Ca3SiBr2 (space group Immm) / r²SCAN / formation energy -1.41 eV per atom
hexagonal Sc3In (space group P63/mmc), (30-31) surface / r²SCAN / surface energy σ 1.27 J/m^2
MgMoN2 (space group P63/mmc) / the RPA on a reaction (on r²SCAN's orbitals) / RPA energy release (−ΔE) for the O2 uptake reaction 6.58 eV per molecule
V3O6(AsO4) (space group P-4m2) / r²SCAN+U / formation energy -2.04 eV per atom
BaGd2O4 (space group Pnma) / HSE06 / net magnetization 0.00 μB/atom
MgAl2S4 (space group I-4), (211) surface / r²SCAN (remark: may be polar) / surface energy σ 0.77 J/m^2
Ti3WC4 (space group R-3m) / r²SCAN / formation energy -0.75 eV per atom
realgar (As4S4) (space group P21/c) / HSE06 / calculated bandgap 2.24 eV [measured: band gap = 2.4 eV (α-realgar)]
YCuTe2 (space group P2/m) / r²SCAN / mean atomic volume 28.0 Å³ per atom
Ba3Mn2RuO9 (space group C2/m), double counting: following, bands: pbesol, kelvin: 600 / PBEsol+DMFT at 600 K / smaller of the magnetic-ion shares of the valence and conduction band edge states in DMFT, taken as 0 when no gap exists or a wide band sets it 0.00 %
Ag2SiS3 (space group P21/c) / r²SCAN / net magnetization 0.00 μB/atom
Ti6AuIn (space group Pm-3) / linear response in PBEsol / λe-ph 0.51
La3Co2Sn7 (space group Cmmm) / r²SCAN / formation energy -0.55 eV per atom
AgCdVO4 (space group Cmcm) / HSE06 / calculated lowest direct bandgap 3.83 eV
akimotoite (MgSiO3) (space group R-3) / r²SCAN / modulus of rigidity (G) 134 GPa / elastic modulus (E) 333 GPa [measured: shear modulus = 132 GPa (ilmenite structure, 298 K, isotropic average); MgSiO3 (phase not stated): Young's modulus = 90 GPa (ceramic)]
InNbO3 (space group R3m) / r²SCAN / formation energy -2.18 eV per atom
Zr5As2Te4 (space group R-3m) / r²SCAN+rVV10 / calculated bandgap 0.00 eV
Y3CuGeSe7 (space group P63) / HSE06 / calculated bandgap 2.06 eV
half-Heusler ZrNiBi / PBEsol+DMFT at 600 K with a fixed double counting, paramagnetic / band gap of the paramagnetic state from DMFT 0.0 eV / DMFT mass enhancement 1.06 / Sommerfeld coefficient γ per formula unit from DMFT 4.8 mJ/(mol K²) / maximum DMFT instantaneous local moment √⟨m_z²⟩ 0.97 μB / largest persistent on-site moment along one axis in the paramagnetic DMFT solution 0.03 μB
V2Cr2C3 (space group Cmcm) / r²SCAN / formation energy -0.27 eV per atom
Ta6Co16Si7 G phase / r²SCAN / modulus of rigidity (G) 141 GPa / elastic modulus (E) 356 GPa
MgGeF6 (space group R-3) / the RPA on the volume (on r²SCAN's orbitals) / V_RPA 11.88 Å³ per atom
Ba2S3 (space group C2/m) / r²SCAN+rVV10 / modulus of rigidity (G) 13 GPa / elastic modulus (E) 36 GPa
β-K2Te2 / r²SCAN+rVV10 / bulk modulus B0 15 GPa